Simulation summary

When orthorhombic Ga3AlSbAs3 (Amm2, No. 38) is calculated with mBEEF, the enthalpy of mixing ΔH_mix from the Amm2 end members Ga3AlSb4 and Ga3AlAs4 is 45.62 meV/atom. When orthorhombic Zn3Se2Te (Imm2, No. 44) (+1.5% (001) biaxial strain) is calculated with r2SCAN meta-GGA, the average volume per atom is 24.9 Å³/atom.